Computed values

* Na2MoReO6 (P21/c): r²SCAN+U shifted to the HSE06 gap refractive index at 589 nm (along b) 0.53, refractive index at 589 nm (along a) 0.55, refractive index at 589 nm (perpendicular to the ab plane) 0.43
* Cs1 F5 Ti1 (Immm): r²SCAN shifted to the HSE06 gap refractive index at 589 nm (along a) 1.42, refractive index at 589 nm (along b) 1.48, refractive index at 589 nm (along c) 1.49
* Ac2 N6 Pa1 Pu1 (P2$_1$/c): r²SCAN shifted to the HSE06 gap refractive index at 589 nm (at 10° from a) 3.61, refractive index at 589 nm (along b) 3.62, refractive index at 589 nm (nearly perpendicular to the ab plane) 3.67
* C3 Hg1 K1 N3 O3 (Pnma): r²SCAN shifted to the HSE06 gap refractive index at 589 nm (along a) 1.75, refractive index at 589 nm (along b) 1.52, refractive index at 589 nm (along c) 1.86